* rhombohedral cesium hexafluoroniobate [R-3], p-type transport: r2SCAN + SOC (remark: The holes are so heavy that they may hop rather than move in bands, which the calculation assumes) Seebeck coefficient at 900 K (doping 1e+18 per cm³) 953 μV/K, Seebeck coefficient at 900 K (doping 1e+19 per cm³) 755 μV/K, Seebeck coefficient at 900 K (doping 1e+20 per cm³) 556 μV/K, Seebeck coefficient at 900 K (doping 1e+21 per cm³) 357 μV/K
* NiN2Se2 [C2/m], holes: HSE06 + SOC Seebeck coefficient at 900 K (doping 1e+18 per cm³) -47 μV/K, Seebeck coefficient at 900 K (doping 1e+19 per cm³) -20 μV/K, Seebeck coefficient at 900 K (doping 1e+20 per cm³) 110 μV/K, Seebeck coefficient at 900 K (doping 1e+21 per cm³) 52 μV/K
* orthorhombic ordered AgGe<sub>0.5</sub>Si<sub>0.5</sub>Te<sub>2</sub> [Fmm2], p-type transport: HSE06 + SOC Seebeck coefficient at 900 K (doping 1e+18 per cm³) 4 μV/K, Seebeck coefficient at 900 K (doping 1e+19 per cm³) 328 μV/K, Seebeck coefficient at 900 K (doping 1e+20 per cm³) 246 μV/K, Seebeck coefficient at 900 K (doping 1e+21 per cm³) 116 μV/K
* monoclinic NaSCN·2H<sub>2</sub>O [C2/c], conduction electrons: r2SCAN + SOC Seebeck coefficient at 900 K (doping 1e+18 per cm³) -692 μV/K, Seebeck coefficient at 900 K (doping 1e+19 per cm³) -494 μV/K, Seebeck coefficient at 900 K (doping 1e+20 per cm³) -303 μV/K, Seebeck coefficient at 900 K (doping 1e+21 per cm³) -136 μV/K
* Ruddlesden–Popper Nd<sub>2</sub>Ti<sub>2</sub>O<sub>5</sub>S<sub>2</sub>, p-type transport: HSE06 Seebeck coefficient at 900 K (doping 1e+18 per cm³) 688 μV/K, Seebeck coefficient at 900 K (doping 1e+19 per cm³) 490 μV/K, Seebeck coefficient at 900 K (doping 1e+20 per cm³) 295 μV/K, Seebeck coefficient at 900 K (doping 1e+21 per cm³) 135 μV/K
* β-tridymite SiO2 [P63/mmc], electrons: HSE06 + SOC Seebeck coefficient at 900 K (doping 1e+18 per cm³) -573 μV/K, Seebeck coefficient at 900 K (doping 1e+19 per cm³) -375 μV/K, Seebeck coefficient at 900 K (doping 1e+20 per cm³) -186 μV/K
* Y3Ag3TeS8 [R-3m], holes: r2SCAN + SOC Seebeck coefficient at 900 K (doping 1e+18 per cm³) 735 μV/K, Seebeck coefficient at 900 K (doping 1e+19 per cm³) 537 μV/K, Seebeck coefficient at 900 K (doping 1e+20 per cm³) 342 μV/K, Seebeck coefficient at 900 K (doping 1e+21 per cm³) 170 μV/K
* trigonal AgScMo<sub>2</sub>O<sub>8</sub> [P-3m1], conduction electrons: r2SCAN + SOC Seebeck coefficient at 900 K (doping 1e+18 per cm³) -820 μV/K, Seebeck coefficient at 900 K (doping 1e+19 per cm³) -621 μV/K, Seebeck coefficient at 900 K (doping 1e+20 per cm³) -423 μV/K, Seebeck coefficient at 900 K (doping 1e+21 per cm³) -225 μV/K
* Ca2MgSbN [P4/mmm], electrons: HSE06 + SOC Seebeck coefficient at 900 K (doping 1e+18 per cm³) 14 μV/K, Seebeck coefficient at 900 K (doping 1e+19 per cm³) -31 μV/K, Seebeck coefficient at 900 K (doping 1e+20 per cm³) -89 μV/K
* cubic NbCoSn [F-43m], p-type transport: r2SCAN + SOC (remark: The undoped crystal's own electrons and holes change the coefficient by 10 μV/K or more up to 10¹⁹ per cm³ at 900 K, and the second set's often at heavier doping and lower temperature too. Those values hang on the gap, and on giving electrons and holes the same relaxation time. HSE06 gives these bands a gap of 1.41 eV) Seebeck coefficient at 900 K (doping 1e+18 per cm³) 442 μV/K, Seebeck coefficient at 900 K (doping 1e+19 per cm³) 665 μV/K, Seebeck coefficient at 900 K (doping 1e+20 per cm³) 478 μV/K, Seebeck coefficient at 900 K (doping 1e+21 per cm³) 282 μV/K
* CaZnAs [C2/m], holes: HSE06 + SOC Seebeck coefficient at 900 K (doping 1e+18 per cm³) 290 μV/K, Seebeck coefficient at 900 K (doping 1e+19 per cm³) 406 μV/K, Seebeck coefficient at 900 K (doping 1e+20 per cm³) 224 μV/K, Seebeck coefficient at 900 K (doping 1e+21 per cm³) 77 μV/K
* tetragonal aluminum sulfide, conduction electrons: HSE06 + SOC Seebeck coefficient at 900 K (doping 1e+18 per cm³) -591 μV/K, Seebeck coefficient at 900 K (doping 1e+19 per cm³) -395 μV/K, Seebeck coefficient at 900 K (doping 1e+20 per cm³) -212 μV/K, Seebeck coefficient at 900 K (doping 1e+21 per cm³) -72 μV/K